DFT results

We ran r2SCAN meta-GGA on a gold atom occupying a palladium lattice site (next to 8 Pd and 4 Ta) in TaPd₇ (C2/m, no. 12) (sublattice concentration 1/28) (remark: doubtful) and found that its substitution energy is 0.6 eV. When Te substituting for S (next to 2 Sn and 1 Zr) in ZrSn3S4Se4 (C2/m) (1 in 8) is calculated with r2SCAN meta-GGA, the substitution energy is 0.8 eV.